Simulation summary

- α-cristobalite SiO2(101) with 4.9 single silanols per nm², band of the C-C stretch of CH3 bonded to C (mixed with the rock of CH3 bonded to C; 2 modes per cell) at the reacting site after the step O-H* + Mo(NtBu)2(NMe2)2 → O-Mo(NtBu)2(NMe2)* + HNMe2, 1.6 nm² cell: GGA-PBEsol (remark: such values missed their lab check in r2SCAN+rVV10; the product may have lower forms) intensity-weighted centroid of the harmonic frequencies 803 cm^-1
- otherwise hydrogen-covered silicon (110) face, band of the Si-H stretch of SiH bonded to three Si (2 modes per cell) at the reacting site before the step Cl* + H* → HCl(g) (at two bonded surface atoms (Ge-Cl and Ge-H)), slab model with a cell area of 1.3 nm²: r2SCAN+rVV10 intensity-weighted centroid of the harmonic frequencies 2182 cm^-1, ν_anh (Morse estimate) 2103 cm^-1, ν̃_harm with H replaced by ²H 1569 cm^-1
- alpha-aluminum oxide in R-3c, nearest-neighbor N_O–C_Al pair, charge 0, C1 symmetry, local vibrational mode: the highest of 3, shared by the defect's C and N: HSE06 at r2SCAN's lattice (remark: its lab check passed, but had no case like this) harmonic wavenumber 1530 cm^-1
- hydroxylated β-Ga2O3(010) slab carrying 5.8 bridging and 5.8 terminal OH groups per square nanometer, band of the torsion of OH bonded to Ga (the higher in wavenumber of 2 such; 2 modes per cell), slab model with a cell area of 1.4 nm²: rev-vdW-DF2 (remark: such values missed their lab check in r2SCAN+rVV10) intensity-weighted centroid of the harmonic frequencies 707 cm^-1
- diamond-cubic germanium in Fd-3m, nearest-neighbor O_i–S_Ge pair, at the measured lattice, charge 0, C1 symmetry, local vibrational mode: the 2nd highest of 4: HSE harmonic frequency calculated in the 64-atom host supercell with one k-point 453 cm^-1
- hexagonal gallium(III) nitride, N_i defect, charge +2, C1 but nearly Cs symmetry, local vibrational mode: the highest of 3, mainly a stretch of N-N: HSE06 at r2SCAN's lattice harmonic wavenumber 1930 cm^-1
- 4H-SiC in P63mc, Mg on Si's site next to interstitial O, 4H polytype, charge 0, Cs symmetry, local vibrational mode: the only one, mainly a stretch of C-O: RPBE at r2SCAN's lattice harmonic wavenumber 1280 cm^-1
- bare Ru(0001) surface, band of the C-C stretch of CH bonded to two C and Ru (mixed with the bend of CH bonded to two C and Ru; the 4th highest in wavenumber of 4 such; one mode per cell) at the reacting site after the step aniline → NHPh* + H* (aniline dissociates at a bond to H), slab model with a cell area of 1.0 nm²: r2SCAN+rVV10 (remark: such values missed their lab check in r2SCAN+rVV10; the product may have lower forms) harmonic wavenumber 939 cm^-1
- gaseous SbHF⁺, singlet, cation of: fluorohydridoantimony: ωB97X-D3(BJ) harmonic normal-mode frequency no. 1 of 3 counted from the lowest 710 cm^-1, harmonic normal-mode frequency no. 2 of 3 counted from the lowest 734 cm^-1, harmonic normal-mode frequency no. 3 of 3 counted from the lowest 2043 cm^-1
- gaseous AlH2, name: aluminium dihydride: ωB97X-D3(BJ) harmonic normal-mode frequency no. 1 of 3 counted from the lowest 781 cm^-1, harmonic normal-mode frequency no. 2 of 3 counted from the lowest 1852 cm^-1, harmonic normal-mode frequency no. 3 of 3 counted from the lowest 1884 cm^-1
- clean Si0.25Ge0.75(001)-2×1, band of the umbrella of GeH3 bonded to Si (one mode per cell) at the reacting site after the step GeH4(g) → GeH3* + H* (at the two atoms of one dimer (bare Si and bare Si)), 2.5 nm² cell: GGA-PBEsol (remark: the product may have lower forms) harmonic wavenumber 737 cm^-1
- periclase (magnesia), nearest-neighbor Na_Mg–N_O pair, charge +3, C1 symmetry, local vibrational mode: the 2nd highest of 3, an asymmetric O-N-O stretch: r²SCAN (remark: its lab check passed, but had no case like this) harmonic wavenumber 848 cm^-1, harmonic frequency ω with nitrogen-15 substituted for the defect's nitrogen-14 atom 834 cm^-1
- gaseous InHBr2⁻, doublet, anion of: dibromohydridoindium: ωB97X-D3(BJ) harmonic normal-mode frequency no. 1 of 6 counted from the lowest 59 cm^-1, harmonic normal-mode frequency no. 2 of 6 counted from the lowest 198 cm^-1, harmonic normal-mode frequency no. 3 of 6 counted from the lowest 202 cm^-1, harmonic normal-mode frequency no. 4 of 6 counted from the lowest 431 cm^-1, harmonic normal-mode frequency no. 5 of 6 counted from the lowest 447 cm^-1, harmonic normal-mode frequency no. 6 of 6 counted from the lowest 1587 cm^-1
- c-indium(III) oxide, nearest-neighbor O_i–Hf_In pair, charge +1, C1 symmetry, local vibrational mode: the highest of 2, mainly a stretch of O-O: r²SCAN (remark: its lab check passed, but had no case like this) harmonic wavenumber 916 cm^-1, harmonic vibrational frequency with ¹⁸O substituted for ¹⁶O at the defect O atom 891 cm^-1, ω_harm (¹⁶O → ¹⁸O at an O 1.48 Å from the defect O) 890 cm^-1
- monoclinic hafnia, nearest-neighbor N_O–N_O pair, charge +2, at a 3-fold site of O, C1 symmetry, local vibrational mode: the only one, mainly a stretch of N-N: r²SCAN (remark: its lab check passed, but had no case like this; the ground state's spin is unsure) harmonic wavenumber 1439 cm^-1, harmonic wavenumber ν̃ with both of the defect's nitrogen-14 atoms replaced by nitrogen-15 1390 cm^-1
- hydroxylated m-ZrO2(-111) (4.5 μ-OH per nm²), band of the O-H stretch of OH bonded to two Zr (one mode per cell) at the reacting site before the step O-H* + SiMe3(NMe2) → O-SiMe3* + HNMe2, slab model with a cell area of 1.3 nm²: GGA-PBEsol (remark: such values missed their lab check in r2SCAN+rVV10) harmonic wavenumber 3668 cm^-1
- beta-silicon nitride in P63/m, nearest-neighbor C_N–B_Si pair, charge +2, C1 symmetry, local vibrational mode: the highest of 3, mainly a stretch of N-C: PBEsol at r2SCAN's lattice harmonic wavenumber 1275 cm^-1
- hafnium orthosilicate in I41/amd, nearest-neighbor Ti_Hf–F_O pair, charge +1, Cs symmetry, local vibrational mode: the only one, mainly a stretch of Si-F, in a phonon gap: PBEsol at r2SCAN's lattice (remark: its lab check passed, but had no case like this) harmonic wavenumber 724 cm^-1
- clean Si0.5Ge0.5(001)-2×1, band of the umbrella of GeH3 bonded to Si (one mode per cell) at the reacting site after the step GeH4(g) → GeH3* + H* (at the two atoms of one dimer (bare Si and bare Si)), 2.5 nm² cell: r2SCAN+rVV10 (remark: the product may have lower forms) harmonic wavenumber 773 cm^-1, ν̃_harm with H replaced by ²H 555 cm^-1
- cuprite copper(I) oxide, nearest-neighbor H_i–Na_Cu pair, charge 0, C1 but nearly Cs symmetry, local vibrational mode: the 2nd highest of 3: r²SCAN harmonic wavenumber 816 cm^-1
- wurtzite aluminum nitride, nearest-neighbor H_i–Ti_Al pair, charge 0, Cs symmetry, local vibrational mode: the 2nd highest of 3: r²SCAN harmonic wavenumber 1457 cm^-1, harmonic wavenumber with deuterium substituted for the hydrogen atom of the defect 1053 cm^-1
- gaseous HO2, name: hydroperoxyl radical: ωB97X-D3(BJ) harmonic normal-mode frequency no. 1 of 3 counted from the lowest 1239 cm^-1, harmonic normal-mode frequency no. 2 of 3 counted from the lowest 1459 cm^-1, harmonic normal-mode frequency no. 3 of 3 counted from the lowest 3655 cm^-1
- gaseous SbOBr⁺, doublet, cation of: bromooxoantimony: ωB97X-D3(BJ) harmonic normal-mode frequency no. 1 of 3 counted from the lowest 134 cm^-1, harmonic normal-mode frequency no. 2 of 3 counted from the lowest 318 cm^-1, harmonic normal-mode frequency no. 3 of 3 counted from the lowest 684 cm^-1